First-principles data

orthorhombic TiV$_3$N$_2$ [#74] was studied in DFT-PBEsol, where its atomic volume equals 10.8 Å^3/atom.
Within MACE-MPA-0 (machine-learned potential), orthorhombic Zn$_4$CdS$_3$Se$_2$ [#71] is found to have an atomic volume of 18.6 Å^3/atom.
tetragonal MgLa$_2$N$_2$ [#139] was studied in DFT-PBEsol, where its atomic volume equals 18.9 Å^3/atom.
Within r2SCAN+rVV10, cubic MgNbCo$_2$ [#225] is found to have an atomic volume of 13.5 Å^3/atom.